Task: estimate the r2SCAN meta-GGA result for Mg₃Se₈ [R3̄].
Answer: minimum plasma energy over polarizations 1.93 eV, planar-surface α_s 76 %, light transmittance τ_v of a layer of thickness 200 nm under daylight illumination 15 %, optical reflectivity at a wavelength of 633 nm 19 %, quasi-static Q_LSPR (−ε_1/ε_2) at 633 nm 0.00 and absolute reflectance anisotropy between polarizations at 633 nm 1 points